monoclinic Nb2PdS4Se2 [C2/m, monoclinic], +1% uniaxial strain along [010], other dimensions held by rVV10 => wavenumber of the lowest-lying optical phonon at the Brillouin zone centre (negative if imaginary) 72.47 cm^-1
monoclinic ZnCu2GeS3Te [Cm, monoclinic] by PBEsol => cell volume per atom 20.0 Å3/atom
orthorhombic TiZr2NbN4 [Pmm2, orthorhombic] by SevenNet-l3i5 (machine-learned potential) => K_0 263 GPa
orthorhombic AgLiY2Sr2Se6 [Amm2, orthorhombic] by r²SCAN+SOC => electron band mass 0.60 m0
tetragonal ordered Ga0.5Al0.5N [P4/mmm, tetragonal], at 3 GPa by WC => cell volume per atom 8.9 Å3/atom
tetragonal Nb3ZrN4 [I4/mmm, tetragonal] by HSE06 => theoretical band gap 0.00 eV
cubic AgY2Mg [Fm-3m, cubic] by r²SCAN => E_f -0.17 eV atom⁻¹
orthorhombic CdCaSrAsSb [Cmc2_1, orthorhombic], +1% uniaxial strain along [100] by HSE06 => theoretical band gap 1.21 eV
tetragonal In2ScYN4 [I-4m2, tetragonal], +1.5% biaxial strain in the (001) plane by HSE06 => theoretical smallest direct gap 2.384 eV
RbKAu2SeS [Amm2] by PET-MAD-S 1.6 (machine-learned potential) => cell volume per atom 30.6 Å3/atom
rhombohedral Ga2Al4SbAs5 [R3, rhombohedral] by LDA => cell volume per atom 23.2 Å3/atom
orthorhombic Sn2CdPb3S6 [Amm2, orthorhombic] by r²SCAN => E_f -0.59 eV atom⁻¹